Calculated properties

Compound & System & Method & Remark & Net Rh growth per cycle (200 °C) [atoms/nm²] & Net Rh growth per cycle (300 °C) [atoms/nm²] & Net Rh growth per cycle (400 °C) [atoms/nm²] \\
\hline
rhodium thermal ALD on Rh(111), precursor Rh(CH$_{2}$CHCH$_{2}$)$_{3}$, second reactant NH$_{3}$, third reactant H$_{2}$ & doses: 10 Pa for 2 s then 100 Pa for 10 s then 100 Pa for 10 s, with 5 s purges & a mean-field microkinetic model on optB88-vdW//rev-vdW-DF2 (worse than guessing on published processes) & this model missed its lab check; the precursor already loosens a ligand as it lands; the model has no sink for the precursor's carbon, so any that stays limits growth; self-limited growth & 1.1 & 0.98 & 0.72 \\